{"formula": "amorphous Be0.7Si0.3O1.3 on GaN", "xc": "r²SCAN with hybrid band edges", "remark": "a learned potential made the glass", "hole barrier from the semiconductor into the insulator [eV]": 1.666}
{"formula": "Fd-3m HfMo2(110) on R3c BiAlO3(11-20)", "xc": "r²SCAN+rVV10 with HSE06 band edges", "remark": "this method failed a lab check: a barrier's change between two metals on one substrate", "φBp [eV]": 3.05}
{"formula": "film of crystalline Mo3WC4 on amorphous ZrO2", "xc": "r²SCAN with HSE06 band edges", "remark": "a learned potential made the glass; doubtful", "φBp [eV]": 3.726}
{"formula": "film of crystalline Cr3Au on amorphous Al2O3", "xc": "r²SCAN with HSE06 band edges", "remark": "a learned potential made the glass; doubtful", "φBp [eV]": 4.37}